DFT results

| Crystal | System | Method | q$_{Hirshfeld}$(Cr) [e] | Lowest carbonyl ligand Hirshfeld charge q(CO) [e] | Hirshfeld charge of the most positive CO ligand [e] | Hirshfeld partial charge on the CH₃CN ligand [e] | Unpaired spin population on chromium from Hirshfeld analysis | Minimum Hirshfeld spin population of an individual coordinated CO |
|---|---|---|---|---|---|---|---|---|
| gaseous Cr(CO)5(NCMe)⁺ | doublet, cation of: (acetonitrile)pentacarbonylchromium | ωB97X-D3(BJ) | 0.30 | 0.08 | 0.10 | 0.27 | 0.88 | 0.01 |